Computed values

compound; system; functional; remark; emission width at 0 K (electron capture at charge +1) [eV]
monoclinic HfO2; Ir substitutional on Hf, spin magnetic moments of 0 and 1 μB in charge states +1 and 0, respectively; DFT-r2SCAN; "the spin is unsure; a lower electronic state was found; such values missed their lab check"; 0.53